In3GaSb4(010) (space group Cm), 11.5 Å film by vdW-DF-cx (remark: doubtful: it includes the strain energy of another functional's geometry) → surface energy 0.52 J/m²
MoC(10-10) (space group P6_3/mmc), 7.6 Å film by PBE → surface energy 2.17 J/m²
low-temperature covellite (CuS), (001) slab, 5.5 Å film by PBE → surface energy 0.60 J/m²
omega-phase Zr(0001), 5.2 Å film by PBEsol → surface energy 2.26 J/m² [measured: Zr (α (hcp), P63/mmc): mean surface energy 1.9 J/m²]
α′-CoFe(110), 6.0 Å film by PBE → surface energy 2.33 J/m²
pyrite PdSe2(100), 6.3 Å film by PBEsol → surface energy 0.32 J/m²
PdNi3GeSi(010) (space group P2_1/m), 3.8 Å film by MACE-MPA-0 (machine-learned potential) → surface energy 1.58 J/m²
FeNiTe2(11-20) (space group P-3m1), 3.9 Å film by PBE (remark: doubtful: it includes the strain energy of another functional's geometry) → surface energy 0.20 J/m²
orthorhombic CaZrO3(100), 11.6 Å film by rigid-ion Morse (force field) → surface energy 2.06 J/m²
gamma-Ni(001), 8.7 Å film by PBEsol → surface energy 2.67 J/m² [measured: Ni (Fm-3m): mean surface energy 1.82 J/m²]
Ga2AlAs3(11-20) (space group P3m1), 10.2 Å film by PBE+D4 (remark: doubtful: it includes the strain energy of another functional's geometry) → surface energy 0.89 J/m²
Co3NiCu2(100) (space group C2/m), 6.2 Å film by PBE → surface energy 1.78 J/m²
FeMo2(11-20) (space group P-3m1), 8.7 Å film by PW91 (remark: doubtful: it includes the strain energy of another functional's geometry) → surface energy 2.64 J/m²
Ga4AlAs4Sb(100) (space group Imm2), 4.1 Å film by PBE → surface energy 0.44 J/m²
γ-CsPbI3 (space group Pnma), (010) surface, 9.8 Å film by WC (remark: doubtful: it includes the strain energy of another functional's geometry) → surface energy 0.19 J/m²
ZrGeO4(100) (space group I-4m2), 3.9 Å film by PET-OMat-S (machine-learned potential) → surface energy 0.65 J/m²
RuAl2(100) (space group I4/mmm), 7.9 Å film by PBEsol (remark: doubtful: it includes the strain energy of another functional's geometry) → surface energy 2.72 J/m²
PtPdSi2(010) (space group Pmn2_1), 16.6 Å film by r2SCAN → surface energy 1.67 J/m²
Th2Al(101) (space group I4/mcm), 11.2 Å film by PET-MAD-S 1.6 (machine-learned potential) → surface energy 1.26 J/m²
NiSbSe(001) (space group P2_13), 9.0 Å film by PBEsol → surface energy 0.62 J/m²
CaPd2Ge2(100) (space group I4/mmm), 8.5 Å film by PBEsol → surface energy 1.14 J/m²
MgZn3S3Se(010) (space group Cm), 7.8 Å film by PBE+D3 (remark: doubtful: it includes the strain energy of another functional's geometry) → surface energy 0.64 J/m²
wurtzite CdSe(10-10), 7.5 Å film by WC → surface energy 0.33 J/m²
VSn2(010) (space group Fddd), 7.1 Å film by PET-OMat-S (machine-learned potential) → surface energy 0.97 J/m²